crystal & space group & system & functional & remark & result \\
\hline
hafnium metal & #194 & Se_Hf at the (0001) I2 stacking fault & DFT (r2SCAN) & this method missed its lab check; a lower structure may be missing & change in fault energy per 1% of sites, estimated for a dilute random solid solution -34.3 mJ/m² \\
amorphous In-Ga-Zn oxide (In:Ga:Zn = 2:3:1) & - & Ga atom (neighbours O at 1.83, 1.84 and 1.85 Å; H at 1.62 Å; nearest metal Ga at 3.19 Å; 1.62 Å from the defect) at an O vacancy holding one H (charge +1; as H on metal; the missing O was bonded to 2 In and 2 Ga; nearest metals Ga at 1.9 Å, In at 2.3 Å, Ga at 2.5 Å, In at 2.8 Å and Ga at 3.6 Å) & r2SCAN ΔSCF & not checked against measurements; a learned potential made the glass; without the cell's charged background, about 0.2 eV higher per unit of positive charge & Ga 2p binding energy relative to the average for gallium in the defect-free film -0.21 eV \\
(101) surface of α-cristobalite SiO$_2$ with OCH$_3$ at a coverage of 4.9 nm⁻² & - & reacted AlMe2Cl (split into CH3AlCl (on O) and C2H6 (with CH3 from the slab, with no bond to the surface)), coverage = 0.61/nm2 & r2SCAN on r2SCAN+rVV10 geometries & other products may be lower & change in the vacuum energy level from the adsorbate-free to the adsorbate-covered surface 0.50 eV \\
Ru(0001)/w-AlN(0001)/Ru(0001) junction in short circuit & - & 8 cation planes thick, hcp Ru strained to fit the film, abrupt single-domain model, with 1/3 N added for each outermost cation at its top interface, at the bottom electrode & RPBE on r2SCAN+rVV10 geometries & the same calculation in r2SCAN+rVV10 missed its lab check; includes any change in the interface's bonding & change in electron Schottky barrier height on polarization reversal (P away from minus toward the electrode) -0.12 eV \\
elementary step ScCl$_3$* → ScCl$_2$* + Cl* on Al$_3$Sc(111) (Al/Sc termination, C$_2$H$_5$ precoverage 5.2 nm⁻²) & - & surface cell area 1.16 nm² & rev-vdW-DF2 & this method missed its lab check on clean surfaces' barriers; the saddle has no imaginary mode on a rigid slab; the layer rearranges into a higher form than its reference, and a lower one may exist; getting through the layer probably has a higher barrier & E$_{TS}$ − E$_{IS}$, with the adsorbed reactant as initial state 0.62 eV; energy of the activated complex relative to the reactant in the gas phase -0.62 eV \\
gaseous Si(OH)2(OMe) & - & name: dihydroxo(methoxo)silicon & G0W0@ωB97X-D3(BJ)//ωB97X-D3(BJ) & not checked against measurements & vertical ionization energy from occupied level 7 (counted from the HOMO, degenerate levels as one) 13.1 eV; vertical ionization energy from occupied level 8 (counted from the HOMO, degenerate levels as one) 13.6 eV; vertical ionization energy from occupied level 9 (counted from the HOMO, degenerate levels as one) 13.9 eV; vertical ionization energy from occupied level 10 (counted from the HOMO, degenerate levels as one) 14.0 eV; vertical ionization energy from occupied level 11 (counted from the HOMO, degenerate levels as one) 14.6 eV; vertical ionization energy from occupied level 12 (counted from the HOMO, degenerate levels as one) 15.8 eV \\
Mg/Si co-substituted GaN in the layered hexagonal phase, kept flat, with cation-site fractions of 8.33% and 8.33%, respectively & - & epitaxial constraint: wurtzite-phase (0001), biaxial strain -2%, single quasirandom configuration, Ga$_{40}$Mg$_4$Si$_4$N$_{48}$ & r2SCAN+rVV10 & - & cell volume normalised by the number of cation sites 21.93 Å³; axial ratio 1.690; σ$_∥$ (mean in-plane stress, tensile positive) -28.0 GPa \\
SiCl$_3$CH$_2$CHCH$_2$(ads) on the mixed Ni–Si termination of NiSi(010) (unit cell edges b < a < c) & - & - & rev-vdW-DF2 & - & ZPE change on adsorption 0.03 eV; net Bader charge of the adsorbate -1.26 e; work function shift on adsorption at 1 adsorbate per 1.16 nm² -0.37 eV; highest adsorbate normal-mode frequency (harmonic approximation) 2949 1/cm \\
initially bare Ag(100), after adsorbing 12.0 O per nm² & - & removal of one surface atom as Ag(g), 1.33 nm² cell & RPBE//r2SCAN+rVV10 & not checked against measurements; a rebuilt layer, which a real surface needn't reach; an upper bound & energy of removal at the most favourable site found, using surface ligands where any are needed 1.62 eV \\
zinc-blende GaSb & F-43m & vacancy on Sb's site, charge +3, no free-carrier scattering, 1e20 defects/cm³ & r2SCAN + T-matrix and Boltzmann transport & this method missed its lab check on dopants that give free carriers; the defect's scattering is probably a little low; a lower structure may have been missed; this charge state may not be the stable one & average inverse phonon lifetime due to defects at 0.5 THz 1.2 ns⁻¹; average inverse phonon lifetime due to defects at 1 THz 27 ns⁻¹; average inverse phonon lifetime due to defects at 1.5 THz 140 ns⁻¹; average inverse phonon lifetime due to defects at 2 THz 110 ns⁻¹; average inverse phonon lifetime due to defects at 3 THz 78 ns⁻¹ \\
tantalum(III) nitride & #189 & Mn diffusion by exchange with a vacancy, Ta-substitutional, in a pair with V_Ta, rich limits at Δμ$_i$ = 0 or zero vacancy formation energy, whichever is reached first, without other compounds & DFT (r2SCAN) & this method missed its lab check; may not be converged with the cell's size; diffusion in real samples may be far faster & activation energy for diffusion including vacancy formation in the tantalum-rich limit 7.13 eV; activation energy for diffusion including vacancy formation in the nitrogen-rich limit 4.43 eV \\
amorphous oxide with a metal composition of In:Ga:Zn = 5:1:6 & - & O atom (bonded to 2 In and 2 Zn; 3.58 Å from the defect) at interstitial H (charge -1; as a hydroxyl; nearest metals Zn at 2.5 Å, Zn at 2.6 Å, Ga at 2.7 Å, In at 2.7 Å and In at 2.8 Å) & DFT (r2SCAN) & such values missed their lab check; a learned potential made the glass; it may ionize in a larger cell; metals trap two of the electrons, and in HSE06 such forms are almost never as stable as charge +1; includes a lasting rearrangement of the glass & C_Q(¹⁷O) 2.14 MHz; EFG asymmetry parameter η 0.26 \\